At the r²SCAN level, Tl₂Ba₂O₅ in Pnma, orthorhombic shows an elastic constant C11 of 116 GPa, an elastic constant C12 of 63.6 GPa, an elastic constant C13 of 55.0 GPa, an elastic constant C22 of 125 GPa, an elastic constant C23 of 65.4 GPa and an elastic constant C33 of 107 GPa.
According to r²SCAN, Sc₃Pd₂Al₄ in C2/m, monoclinic has an elastic constant C11 of 194 GPa, an elastic constant C12 of 58.8 GPa, an elastic constant C13 of 62.2 GPa, an elastic constant C22 of 211 GPa, an elastic constant C23 of 86.7 GPa and an elastic constant C33 of 140 GPa.